Simulation summary

Q: What does r²SCAN give for the (010) CuPbAsO4 surface in P-1 (11.4 Å film)?
A: The calculated energy band gap is 2.29 eV.